DFT results

## RbSnVSe4 (space group P21)
r2SCAN+rVV10 results
ΔH_f: -0.85 eV atom⁻¹

## NaSi2BO6 (space group P1)
DD-r2SCANH results
difference between the lowest direct and fundamental band gaps (E_dir − E_g) in DD-r2SCANH: 0.05 eV

## NaTlS₂ (space group P6₃/mmc)
DD-r2SCANH with spin-orbit coupling results
difference between the lowest direct and fundamental band gaps (E_dir − E_g) in DD-r2SCANH: 0.14 eV

## LuSI (space group P4₂/mmc)
PBE results
computed smallest direct band-gap energy E_g,dir: 1.70 eV

## LiPbF₃ (space group Pm3̄m)
r²SCAN results
mass per unit volume: 7.79 g/cc
energy above the convex hull of competing phases: 25 meV/atom
E_coh: 4.18 eV atom⁻¹

## AuCu3-type UGe₃
PBE results
net magnetic moment μ: 0.00 Bohr magnetons per atom

## Lu₆VSb₂ (space group P6̄2m), transition: Curie
PBE force theorem, Monte Carlo results
Curie temperature T_C from force-theorem exchange parameters: 31 K

## Cu2Cd3Ni2O8 (space group C2/m)
r²SCAN results
V/N: 11.4 Å³/atom